compound  space group  system  functional  volume [Å3/atom]
HgMgSeTe  R3m, #160  -  DFT (PBE)  32.4
BaSrHf2O6  Fm-3m  -  SevenNet-l3i5 (machine-learned potential)  14.5
Re<sub>3</sub>C  Cmcm, #63  at 6 GPa  PET-MAD-S 1.6 (machine-learned potential)  12.0
TaVS<sub>5</sub>  Pmm2, #25  -  DFT-LDA  22.8
Pd5InAs  P4/mmm  -1.5% biaxial strain in the (001) plane  PET-MAD-S 1.6 (machine-learned potential)  15.9
GaAl2Sb2As  P3m1  +2% biaxial strain in the (10-10) plane  PET-OMAD-S (machine-learned potential)  27.5
HfVN<sub>2</sub>  Pmmn, #59  -  r2SCAN meta-GGA  10.1
TeMoO<sub>6</sub>  I4/m, #87  -  PET-MAD-S 1.6 (machine-learned potential)  13.0